DFT results

Within HSE06 on r2SCAN geometries, a Zn atom (bonded to 5 O; to 4 O without the defect; 3.83 Å from the defect) at an O vacancy holding two H (charge 0; as two H on metals; the missing O was bonded to 3 In and 1 Zn; nearest metals In at 2.1 Å, In at 2.3 Å, Zn at 2.3 Å, In at 2.4 Å and Zn at 2.9 Å) in amorphous InGaZnO$_{4}$ (remark: such values missed their lab check; a learned potential made the glass; includes a lasting rearrangement of the glass) is found to have a ⁶⁷Zn quadrupole coupling C_Q (eQV_zz/h) of -23.9 MHz.